First-principles data

| Compound | Symmetry | System | Theory | Remark | Substitution energy [eV] |
|---|---|---|---|---|---|
| RhF3 | Fd-3m | F-site O, sublattice concentration 1/24 | r2SCAN | - | 1.47 |
| Hf2CSn | R-3m | Hf-site Y, sublattice concentration 1/14 | MS1 | doubtful: it includes the strain energy of another functional's geometry | 0.10 |
| ZnTe | P6_422 | Zn-site Mg, sublattice concentration 1/12 | LDA | doubtful: it includes the strain energy of another functional's geometry | -0.82 |
| Y5PtSe4 | Fmmm | Se-site Te (site 1 of 2), sublattice concentration 1/12 | PET-OMAD-S (machine-learned potential) | - | 1.27 |
| CaLa2Pd3 | P4/mmm | La-site Sr, sublattice concentration 1/8 | HSE06 | - | 0.37 |
| WMoCuAl9 | P312 | Al-site Ga (site 4 of 4), sublattice concentration 1/27 | r2SCAN | - | 0.34 |
| ordered ZnS0.4Se0.6 | Cm | Se-site P (site 2 of 3), sublattice concentration 1/9 | HSE06 | doubtful: it includes the strain energy of another functional's geometry | 2.51 |
| ScAl2Si | P4/mmm | Al-site Sn, sublattice concentration 1/16 | HSE06 | - | 0.54 |